Calculated properties

rev-vdW-DF2 run on sulfur in P3221, biaxial ε∥ = +4.5%, (11-20) plane (remark: doubtful: it relaxed to a cell whose proportions differ from the given one's by over 8%) finished: hole mass (harmonic mean over directions) = 1.340 m_e, energy relative to the unstrained cell = 20.50 meV/atom, mean in-plane stress, positive in tension = 2.911 GPa
TASK run on SiTe in Cmc21, +1.5% uniaxial strain along [001], other dimensions held finished: hole mass (harmonic mean over directions) = 0.691 m_e
GGA-PBEsol run on Ca3BiClBr2 in P4/mmm finished: hole mass (harmonic mean over directions) = 0.285 m_e, shear modulus (Hill average) = 20.23 GPa, Young's modulus (Hill average) = 50.23 GPa, elastic constant C11 = 78.81 GPa, elastic constant C12 = 10.25 GPa
r²SCAN run on BaBiSbO6 in P312, on the lattice of BaBiAsO6 finished: hole mass (harmonic mean over directions) = 2.719 m_e, shear modulus (Hill average) = 37.17 GPa, Young's modulus (Hill average) = 101.2 GPa, elastic constant C11 = 219.3 GPa, elastic constant C12 = 138.5 GPa
r²SCAN run on SnHfO4 in Cc (remark: doubtful) finished: hole mass (harmonic mean over directions) = 4.514 m_e
rev-vdW-DF2 run on Ga5Al3Te3Se5 in P3m1, under an applied pressure of 2 GPa (remark: doubtful: two programs disagree under rev-vdW-DF2) finished: hole mass (harmonic mean over directions) = 0.249 m_e
r²SCAN run on BaHfSb2O8 in C2/m, biaxial ε∥ = -1.5%, (001) plane (remark: doubtful) finished: hole mass (harmonic mean over directions) = 2.989 m_e
GGA-PBEsol run on BaIn2SnO6 in R-3 (remark: doubtful) finished: hole mass (harmonic mean over directions) = 2.258 m_e
mBEEF run on Mg4Sn3GeAs8 in P1, +1% [001] uniaxial strain finished: hole mass (harmonic mean over directions) = 0.255 m_e
GLLB-SC run on B3 magnesium selenide, [001], [110] shear strain component = +3.38% finished: hole mass (harmonic mean over directions) = 0.660 m_e
r²SCAN+rVV10 run on Pb2H4O2SSe in Pc finished: hole mass (harmonic mean over directions) = 0.725 m_e
r²SCAN+D3(BJ) run on HfZr2Se6 in P-31c, biaxial ε∥ = -1%, (0001) plane finished: hole mass (harmonic mean over directions) = 0.266 m_e, energy relative to the unstrained cell = 2.382 meV/atom, mean in-plane stress, positive in tension = -1.472 GPa
r²SCAN+D3(BJ)-ATM run on C7H8O2Te in P-1, at 4 GPa (remark: doubtful: the cell isn't fully relaxed) finished: hole mass (harmonic mean over directions) = 1.365 m_e
rVV10 run on CH3Br in Cmc21 (remark: doubtful) finished: hole mass (harmonic mean over directions) = 2.350 m_e
TASK run on silica in P6322, -1.6% [0001] uniaxial strain (remark: doubtful) finished: hole mass (harmonic mean over directions) = 1.627 m_e
PBEsol+SOC run on MgZn3Se4 in P-43m finished: hole mass (harmonic mean over directions) = 0.246 m_e
GGA-PBEsol run on CdZnS2 in P3m1 finished: hole mass (harmonic mean over directions) = 0.418 m_e
r²SCAN run on CsGeTaS5 in P-1, biaxial ε∥ = +1.2%, (001) plane (remark: doubtful) finished: hole mass (harmonic mean over directions) = 2.852 m_e
r²SCAN+D3(BJ) run on C10H8I2F2N2Pt in P-1, under an applied pressure of 0.5 GPa (remark: doubtful) finished: hole mass (harmonic mean over directions) = 2.323 m_e
r²SCAN run on PbBiSbB2O7 in R3, constrained to the BaBiSbB2O7 lattice finished: hole mass (harmonic mean over directions) = 0.708 m_e
LDA run on NaAu3TiTe4 in P-43m finished: hole mass (harmonic mean over directions) = 0.323 m_e
r²SCAN+SOC run on MnC18N5H16O4 in P-1, +1.5% [001] uniaxial strain (remark: doubtful) finished: hole mass (harmonic mean over directions) = 1.427 m_e
GGA-PBEsol run on RbMg3CdP3 in Pmm2, on the lattice of CsMg3CdP3 (remark: doubtful) finished: hole mass (harmonic mean over directions) = 0.878 m_e
r²SCAN run on Hf2ZrGeO8 in Cmmm finished: hole mass (harmonic mean over directions) = 2.021 m_e, shear modulus (Hill average) = 114.9 GPa, Young's modulus (Hill average) = 295.5 GPa, Poisson's ratio (Hill average) = 0.286, longitudinal speed of sound in a polycrystal = 7.079 km/s